First-principles data

[r2SCAN] Ga4SiO8 (space group C2/m, #12), 600 K: grain-interior phonon thermal conductivity parallel to a at 100 nm grain size = 2.9 W/m·K, phonon thermal conductivity in the b direction inside one 100 nm grain = 6.5 W/m·K, c-axis lattice thermal conductivity of a single 100 nm grain = 3.4 W/m·K
[r2SCAN+rVV10] InSiTe3 (space group C2/m, #12), 600 K: grain-interior phonon thermal conductivity parallel to a at 100 nm grain size = 1.2 W/m·K, phonon thermal conductivity in the b direction inside one 100 nm grain = 1.1 W/m·K, c-axis lattice thermal conductivity of a single 100 nm grain = 0.38 W/m·K